Simulation summary

When the reaction Mo(cyclo[C(CHCH3)CHCHCHCHCH])(PhEt)* → Mo(PhEt)* + cyclo[C(CHCH3)CHCHCHCHCH]* on Mo(110) (PhEt: ethylbenzene) is calculated with harmonic transition-state theory on rev-vdW-DF2 (remark: this method missed its lab check on barriers; the barrier may be far too high, as the path may not begin at the reactant's lowest pose), the log10 k_f(200 °C) in s⁻¹ is 4.5, the log10 k_f(300 °C) in s⁻¹ is 6.1, the log10 k_f(400 °C) in s⁻¹ is 7.2 and the log10 of the reverse rate constant in s⁻¹ at 300 °C, per site at unit coverages is 1.8.
When the ligand transfer F* + SiCl2(CH3)2 → Cl* + SiFCl(CH3)2, which hands Cl to a top In atom (originally bonded to 3 O and 3 F) on fluorinated bixbyite In2O3(111), with 3.4 F per nm² (1.78 nm² cell) is calculated with r2SCAN+rVV10, the ZPE correction to the activation energy from the adsorbed state is 0.01 eV, the zero-point energy correction to the transition-state energy, relative to the separated reactants is 0.03 eV, the ΔZPE of adsorption before reaction is 0.02 eV and the ΔZPE of reaction (separated reactants → separated products) is 0.01 eV.